DFT results

Compound & Space group & Theory & Result \\
\hline
NiCrTe₄ & C2/m, No. 12 & r2SCAN+rVV10 & sizes of spin moments (with spin-orbit coupling, Cr) 2.94 μB \\
C14 Ta₂Ni₃Si & - & DFT-r2SCAN & nearest neighbours (Ni–Si) 2.37 Å; nearest neighbours (Ta–Ni) 2.75 Å \\
CoIn₂O₄ (cobalt indate) & Fd3̄m, No. 227 & r2SCAN+U & shear modulus 60.8 GPa; Young's modulus 162 GPa; Poisson ratio 0.33; density 6.53 g/cm³; hydrostatic bulk modulus 157 GPa; universal anisotropy index 0.29 \\
V₃SiB₄ & Pmmm, No. 47 & DFT-r2SCAN & resistivity times mean free path along worst axis 24.6 ×10⁻¹⁶ Ω m² \\
Ca₈Au₃As₂ & Cmmm, No. 65 & DFT-r2SCAN & nearest neighbours (Ca–As) 3.05 Å; nearest neighbours (Ca–Au) 3.08 Å \\
Zr₆B₂CS₃ & C2/m, No. 12 & DFT-r2SCAN & interband ε2 (0.5 eV) 36; interband ε2 (0.75 eV) 11; interband ε2 (1 eV) 5.9; interband ε2 (1.25 eV) 4.2; interband ε2 (1.5 eV) 4.0; interband ε2 (2 eV) 8.6 \\
YSc₂IrO₈ & Cmmm, No. 65 & DFT-r2SCAN & shear modulus 65.9 GPa; Young's modulus 175 GPa; Poisson ratio 0.33; density 5.52 g/cm³; hydrostatic bulk modulus 165 GPa; universal anisotropy index 2.4 \\
Fe₄SnSb₁₂ & Im3̄, No. 204 & DFT-r2SCAN & largest spin moment within a sphere 1.72 μB; best other order less best altermagnet -16 meV per magnetic atom \\
BaFe₂Nb₄O₁₄ & P1̄, No. 2 & r2SCAN+U shifted to the HSE06 gap & onset of direct absorption at 1 per μm 4.04 eV; calculated onset above band gap 0.04 eV; onset of direct absorption at 10 per μm 4.26 eV; direct absorption at 589 nm 0.00 per μm; efficiency of an ideal solar cell 0.5 μm thick by direct absorption 0.0 % \\
HgSiAsH & P3m1, No. 156 & DFT-HSE06 & calculated band gap 1.85 eV \\
Ba₂CeZrS₆ & P2₁/c, No. 14 & DFT-HSE06 & calculated band gap 2.10 eV \\
KCaBeCl5 & C2/c & r2SCAN+rVV10 & electrons per atom (filled shells, K 3p) 6.0; band centre from the valence band top (filled shells, K 3p) -10.96 eV; electrons per atom (filled shells, Cl 3p) 5.6; band centre from the valence band top (filled shells, Cl 3p) -1.10 eV \\
Cs₂TiIBr₅ & I4mm, No. 107 & r2SCAN+rVV10 & electron mass (in the ab plane) 3.6 m_e; electron mass (along c) 2.2 m_e \\
LiZr₂(AsO₄)₃ & R3̄c, No. 167 & DFT-r2SCAN & gap slope with pressure 5.7 meV/GPa; calculated gap slope with log volume -0.38 eV; calculated least direct gap slope with log volume -0.38 eV; hydrostatic bulk modulus 66.7 GPa \\
CuAsS₂ & R3̄, No. 148 & r2SCAN shifted to the HSE06 gap & refractive index at 589 nm (across c) 3.33; refractive index at 589 nm (along c) 2.71 \\
NaCeCdCl6 & P-31c & r2SCAN+U & electrons per atom (filled shells, Ce 5d) 1.5; electrons per atom (filled shells, Ce 4f) 1.2; band centre from the valence band top (filled shells, Ce 4f) -0.21 eV; electrons per atom (filled shells, Cd 4d) 10; band centre from the valence band top (filled shells, Cd 4d) -8.16 eV; electrons per atom (filled shells, Cl 3p) 5.5 \\